ωB97M-V//r²SCAN+rVV10 predicts that CHF3 adsorbed on bare monoclinic HfO2(001) (coverage 0.95 per nm², intact) (remark: not checked against measurements; the surface is metastable, as it has a lower form; a bond of the surface opens) has an adsorption energy (negative if bound) of -0.72 eV. r2SCAN meta-GGA gives an O dangling bond (backed by one Si) with added F near the interface of SiO2 on Si(001) (model 2) (3.8 Å into the amorphous SiO2 from interface 2) (remark: one site in one model; shallow levels aren't counted; a lower structure may be missing; the passivant doesn't stay bonded at the defect; the defect moves or rebonds away from this site; its depth differs with its charge) a stable charge q for E_V ≤ E_F ≤ E_C of Si of -1 e. HSE06 on r²SCAN geometries gives an O atom (bonded to 2 Ga and 1 Zn; 3.75 Å from the defect) at an O vacancy holding one H (charge +1; as H on metal; the missing O was bonded to 2 Ga and 1 Zn; nearest metals Ga at 1.8 Å, Ga at 1.9 Å, Zn at 2.6 Å, Zn at 2.9 Å and Ga at 3.3 Å) in amorphous Ga-Zn mixed oxide with a molar Ga-to-Zn ratio of 1:1 (remark: such values missed their lab check; a learned potential made the glass) a ¹⁷O C_Q of 5.82 MHz. r²SCAN+rVV10 predicts that the reaction Si-O + HBr → Si-Br + H-O of one molecule with one Si-O bond in amorphous SiO2 of ordinary density, built by bond switching (at one 1.6 Å bond picked as typical, with the attacked Si bonded to 4 O, and the leaving O to 2 Si at an angle of 155° to the bond, before the molecule comes) (remark: the glass is a bond-switching model) has an atoms-in-molecules (AIM) charge on the Si undergoing attack of 3.26 e and an AIM charge on the departing oxygen atom of -1.64 e.